First-principles data

NbCu2Co (P4/mmm)
functional: r2SCAN
remark: doubtful: the cell is unstable against strain in DFT
stiffness matrix element C11: 217.7 GPa
stiffness matrix element C12: 256.2 GPa
stiffness matrix element C13: 129.3 GPa
stiffness matrix element C33: 255.5 GPa
stiffness matrix element C44: 40.42 GPa

Ba2NiAl (R3m), in the Ba2IrAl lattice
functional: PET-OMat-S (machine-learned potential)
stiffness matrix element C11: 16.68 GPa
stiffness matrix element C12: 11.03 GPa
stiffness matrix element C13: -2.70 GPa
stiffness matrix element C33: -2.21 GPa
stiffness matrix element C44: -0.19 GPa

scheelite lutetium niobate (I41/a)
functional: PET-OMat-S (machine-learned potential)
stiffness matrix element C11: 267.5 GPa
stiffness matrix element C12: 120.0 GPa
stiffness matrix element C13: 71.06 GPa
stiffness matrix element C33: 212.7 GPa
stiffness matrix element C44: 29.62 GPa

SrO3 (P-421m)
functional: MACE-MPA-0 (machine-learned potential)
stiffness matrix element C11: 80.27 GPa
stiffness matrix element C12: 127.9 GPa
stiffness matrix element C13: 27.52 GPa
stiffness matrix element C33: 139.5 GPa
stiffness matrix element C44: 6.92 GPa

indium nitride (P-6m2)
functional: SevenNet-l3i5 (machine-learned potential)
remark: doubtful: the cell is unstable against strain in DFT
stiffness matrix element C11: 284.9 GPa
stiffness matrix element C12: 105.8 GPa
stiffness matrix element C13: 62.44 GPa
stiffness matrix element C33: 454.7 GPa
stiffness matrix element C44: -13.78 GPa

CdNbF6 (Fm-3m), in the PbNbF6 lattice
functional: r2SCAN
stiffness matrix element C11: -17.18 GPa
stiffness matrix element C12: -50.49 GPa
stiffness matrix element C44: -1.35 GPa

Mn2Pd4InAs (R-3m)
functional: MACE-MPA-0 (machine-learned potential)
stiffness matrix element C11: 186.9 GPa
stiffness matrix element C12: 115.8 GPa
stiffness matrix element C13: 88.24 GPa
stiffness matrix element C33: 221.0 GPa
stiffness matrix element C44: 13.04 GPa

In2Si (Fm-3m)
functional: PET-OMat-S (machine-learned potential)
stiffness matrix element C11: 53.47 GPa
stiffness matrix element C12: 44.96 GPa
stiffness matrix element C44: -5.32 GPa